Simulation summary

With DFT-PBEsol, we obtain for Fe3Ni2 (C2/m) an E$_{form}$ of 0.03 eV/atom.

Calculations on cubic CaHfF$_6$ with SevenNet-l3i5+D3(BJ) (machine-learned potential) yield a volume of 19.3 Å³/atom.

With DFT-PBEsol, we obtain for tetragonal CaLaRu$_2$Sn$_2$ (P4mm) (+1.5% (001) biaxial strain) a density of states within about 0.2 eV of the Fermi energy of 0.639 states/eV per atom, a total energy per atom referenced to zero strain of 5.848 meV atom⁻¹ and an average of the two in-plane principal stresses (tension taken as positive) of 2.646 GPa.

With PBEsol+DMFT, we obtain for cubic AlPd$_2$Cu (Fm-3m) a theoretical band gap E$_g$ of 0.00 eV.

Calculations on tetragonal Sr$_2$Mg$_2$SiGe (P4mm) (uniaxial [110] strain of -2.25%) with hybrid DFT (HSE06) yield a volume of 25.7 Å³/atom.

With evGW0@PBEsol, we obtain for cubic perovskite KZnF$_3$ (+3% (001) biaxial strain) a theoretical min. direct gap of 9.504 eV.

With DFT (r2SCAN), we obtain for Cd2GeS4 (I-4) (on the lattice of Cd2GeSe4) a softest optical mode frequency at q = 0 (negative if unstable) of 62.91 cm-1.

Calculations on tetragonal MgNbGa$_2$ (P4/mmm) with DFT (r2SCAN) yield a bulk modulus B of 110 GPa.

With BLYP+SOC, we obtain for rhombohedral PdNi (R-3m) a magnetic moment of 0.52 Bohr magnetons per atom.

Calculations on trigonal BaSnSb$_2$O$_8$ (P-3m1) with DFT (r2SCAN) yield a density ρ of 4.891 g/cm3, an average nearest-neighbor distance ⟨d$_{NN}$⟩ of 1.956 Å, an a-axis length of 5.769 Å, a cell length c of 7.391 Å and a mean distance d$_{avg}$ of the 6 nearest atoms from the Sn site of 2.029 Å.

Calculations on trigonal NiCu$_3$In$_2$ (P-3m1) (-1.2% (10-10) biaxial strain) with DFT-PBEsol yield a volume of 14.1 Å³/atom.

Calculations on orthorhombic CdMgSSe (Pmm2) with GW (G0W0@r²SCAN) yield a theoretical band gap E$_g$ of 3.04 eV.